First-principles data

| formula | symmetry | method | resistivity times mean free path along worst axis [×10⁻¹⁶ Ω m²] |
|---|---|---|---|
| Zr2Ir5AlB2 | P4/mbm, tetragonal | r2SCAN | 106 |